[rev-vdW-DF2//r2SCAN+rVV10] initially clean Si(111)-(2×2) adatom–rest-atom surface after adsorption of 2.6 Br atoms per nm², reaction 1/2 Br2(g) → Br(surface), 1.53 nm^2 surface supercell (remark: r2SCAN+rVV10 missed its lab check on metals): coverage-averaged reaction energy, 0 → this coverage = -2.22 eV, interval-averaged reaction energy (coverage from 1.3/nm² to the current coverage) = -2.26 eV
[HSE06//r2SCAN+rVV10] 18.6 H/nm² adsorbed on the initially bare 4H-SiC (11-20) surface, reaction H(g) → H(surface), 1.07 nm^2 surface supercell (remark: r2SCAN+rVV10 missed its lab check on metals; a rebuilt layer, which a real surface needn't reach): coverage-averaged reaction energy, 0 → this coverage = -3.28 eV
[RPBE//r2SCAN+rVV10] rearranged form of hydroxylated tetragonal SrTiO3(001), SrO-ended, with OH that bridge two Sr and lattice OH, after replacing 1.7 OH per nm² by F, reaction OH(surface) + 1/2 F2(g) → F(surface) + 1/2 O2(g) + 1/2 H2(g), 1.21 nm² cell (remark: not checked against measurements): coverage-averaged reaction energy, 0 → this coverage = -1.15 eV
[RPBE//r2SCAN+rVV10] F-substituted α-quartz SiO2(0001) (2.8 O nm⁻² removed from the clean siloxane surface, 2 F added per O removed), reaction O(surface) + 2 HF(g) → 2 F(surface) + H2O(g), 1.44 nm^2 surface supercell (remark: not checked against measurements): coverage-averaged reaction energy, 0 → this coverage = -1.63 eV, interval-averaged reaction energy (coverage from 1.4/nm² to the current coverage) = -1.50 eV